When a-ZnGaOx (Zn:Ga = 67:33) is calculated with r2SCAN with HSE06's shift (remark: a learned potential made the glass), the refractive index at 633 nm is 1.992. We ran r2SCAN with HSE06's shift on a-Si-La-O-N (cation ratio Si:La = 85:15, N/(N+O) = 0.6) (remark: a learned potential made the glass) and found that its refractive index at 633 nm is 1.917. When a-SnInSiOx (Sn:In:Si = 69:22:9) is calculated with r2SCAN with HSE06's shift (remark: a learned potential made the glass), the refractive index at 633 nm is 2.045. We ran r2SCAN with HSE06's shift on amorphous Zn37In32Sn31 oxide (remark: a learned potential made the glass) and found that its refractive index at 633 nm is 2.114. When a-SnZnGaOx (Sn:Zn:Ga = 37:33:30) is calculated with r2SCAN with HSE06's shift (remark: a learned potential made the glass), the refractive index at 633 nm is 2.018. We ran r2SCAN with HSE06's shift on a-AlSnZnOx (Al:Sn:Zn = 40:31:29) (remark: a learned potential made the glass) and found that its refractive index at 633 nm is 1.885. When a-Si:H (12 at.% H, 2.281 g/cm3) is calculated with r2SCAN with HSE06's shift (remark: a learned potential made the glass; this method failed a lab check: refractive index), the refractive index at 633 nm is 4.007. When a-Sn-Zn-In-O (cation ratio Sn:Zn:In = 56:37:7) is calculated with r2SCAN with HSE06's shift (remark: a learned potential made the glass), the refractive index at 633 nm is 2.079. When amorphous Si47C28N13H12 at 2.690 g/cm³ is calculated with r2SCAN with HSE06's shift (remark: a learned potential made the glass; this method failed a lab check: refractive index), the refractive index at 633 nm is 2.688. We ran r2SCAN with HSE06's shift on a-Si0.818N0.182:H (12 at.% H, 2.440 g/cm3) (remark: a learned potential made the glass; this method failed a lab check: refractive index) and found that its refractive index at 633 nm is 3.643. When a-InSiSnOx (In:Si:Sn = 63:26:11) is calculated with r2SCAN with HSE06's shift (remark: a learned potential made the glass), the refractive index at 633 nm is 1.924. We ran r2SCAN with HSE06's shift on a-InGeGaOx (In:Ge:Ga = 53:28:19) (remark: a learned potential made the glass) and found that its refractive index at 633 nm is 1.978.